First-principles data

Formula; Space group; Method; Remark; Result
La3P2Se; P-3m1, #164; r2SCAN+rVV10; -; "interband ε2 (3 eV) 5.9; interband ε2 (5 eV) 6.9"
Nb2TeSe3; P3m1; r2SCAN+rVV10; metallic, and in good metals electrons carry most of the heat; "bulk over shear modulus 1.69; longitudinal sound speed 3.40 km/s; transverse sound speed 1.96 km/s; mean sound speed 2.17 km/s; Debye temperature 225 K; minimum lattice thermal conductivity 0.49 W/(m K)"
Ca3AuSb2; Pnma; r2SCAN+rVV10; -; site moments (Au) 0.03 μB
NiZn2Si2; C2/m, #12; DFT-r2SCAN; -; "absorption of a small sphere in water (400 to 700 nm) 9.1 μm²/μm³; absorption of a small sphere in water (700 to 1350 nm) 4.6 μm²/μm³"
La4In2C; I41/amd, #141; DFT-r2SCAN; -; "mean Bader charge (La) 1.20 e; mean Bader charge (In) -1.40 e; mean Bader charge (C) -2.01 e"
V4Sn2CN; P-3m1, #164; DFT-r2SCAN; -; "quadrupole coupling size (N) 0.140 MHz; highest NQR line (N) 0.105 MHz"
CeAuN; P4/nmm, #129; DFT-r2SCAN; -; "calculated least direct gap 0.48 eV; calculated band gap with spin-orbit coupling 0.07 eV"
MgCdS2; P1, #1; DFT-HSE06; -; "calculated least direct gap 2.97 eV; calculated band gap with spin-orbit coupling 2.97 eV"
Ge5As2Te8; P-3m1, #164; r2SCAN+rVV10; -; field gradient's asymmetry (As) 0.00
BaY2CuO5; Pnma; DFT-r2SCAN; -; "hole mass (along a) 12 m_e; hole mass (along b) 22 m_e; hole mass (along c) 39 m_e"
La5Pt2Ag; I4/mcm; DFT-r2SCAN; -; "shear modulus 7.5 GPa; Young's modulus 21.4 GPa; Poisson ratio 0.42; density 8.45 g/cm³; hydrostatic bulk modulus 44.4 GPa; universal anisotropy index 0.55"
Ca5MgCu2; Immm; DFT-r2SCAN; -; "nearest neighbours (Ca–Cu) 2.95 Å; nearest neighbours (Ca–Mg) 3.64 Å"
AgCuPO4; I-4, #82; DFT-r2SCAN; -; energy of formation -1.5 eV per atom
CsTe2O6; Fd-3m, #227; DFT-r2SCAN; -; highest NQR line (O) 2.91 MHz
Sc2Ir3Si5; Ibam, #72; DFT-r2SCAN; -; "unscreened plasma energy of free electrons 2.54 eV; least unscreened plasma energy over polarisations 2.30 eV; lowest plasmon 20.61 eV; sunlight absorbed by an opaque piece 51 %; daylight through a 10 nm film 30 %; width of hyperbolic range 0.00 eV"
CaMgSe2; R3m, #160; DFT-r2SCAN; -; "electron mass (in the ab plane) 0.68 m_e; electron mass (along c) 2.5 m_e"
PtAuIn; Pmc21, #26; DFT-r2SCAN; -; volume 21 Å³ per atom
RbKAu2Te2; P-3m1, #164; r2SCAN+rVV10; -; states at the Fermi level 0.020 per eV per atom
LuAg(CO3)2; C2/c, #15; DFT-r2SCAN; -; "nearest neighbours (C–O) 1.25 Å; nearest neighbours (Lu–O) 2.19 Å; nearest neighbours (Ag–O) 2.23 Å"
Mn2As3; C2/m, #12; DFT-r2SCAN; -; energy of formation -0.3 eV per atom
Ba4PtAs; I4/mcm, #140; DFT-r2SCAN; metallic, and in good metals electrons carry most of the heat; "bulk over shear modulus 2.72; longitudinal sound speed 2.57 km/s; transverse sound speed 1.28 km/s; mean sound speed 1.43 km/s; Debye temperature 125 K; minimum lattice thermal conductivity 0.24 W/(m K)"
Rh13Pt3; Amm2; DFT-r2SCAN; -; "states at the Fermi level per eV per atom of its element (Rh 4d) 1.34; states at the Fermi level per eV per atom of its element (Pt 5d) 0.92"
ScWO4; Cmmm, #65; r2SCAN+U; -; "electrons per atom (filled shells, Sc 3d) 1.1; band centre from the valence band top (filled shells, Sc 3d) -4.35 eV; electrons per atom (filled shells, W 5d) 3.2; band centre from the valence band top (filled shells, W 5d) -4.62 eV; electrons per atom (filled shells, O 2p) 4.9; band centre from the valence band top (filled shells, O 2p) -3.87 eV"
TiNiPdCu; I-4m2, #119; DFT-r2SCAN; -; "states at the Fermi level per eV per atom of its element (Ti 3d) 0.86; states at the Fermi level per eV per atom of its element (Ni 3d) 0.24; states at the Fermi level per eV per atom of its element (Pd 4d) 0.10; states at the Fermi level per eV per atom of its element (Cu 3d) 0.11"